r²SCAN+rVV10 predicts that a film of tetragonal ZnGeAs2 (101) on cubic InP (110) has a work of separation of 0.891 J/m², a shortest distance across of 2.26 Å and an interface dipole of -0.0755 eV.